First-principles data

ClCO⁺ formation from gas-phase COCl2 (e⁻ + COCl2 → ClCO⁺ + Cl + 2e⁻) by ωB97M-V//ωB97X-D3(BJ) (remark: not checked against measurements) → thermochemical threshold at 0 K 11.59 eV
gas-phase ion-pair formation e⁻ + B(tBu)Cl2 → B(tBu)Cl⁺ + Cl⁻ + e⁻ by ωB97M-V//ωB97X-D3(BJ) (remark: not checked against measurements) → thermochemical threshold at 0 K 7.98 eV
dissociative attachment process e + ScCl3(AsH3) → Cl⁻ + ScCl2(AsH3) in the gas phase by CCSD(T)//ωB97X-D3(BJ) (remark: not checked against measurements) → thermochemical threshold at 0 K 1.99 eV
gas-phase dissociative ionization e⁻ + ZnMe2(OMe2) → ZnMe2⁺ + Me2O + 2 e⁻ by B2GP-PLYP-D3(BJ)//ωB97X-D3(BJ) (remark: not checked against measurements) → thermochemical threshold at 0 K 9.16 eV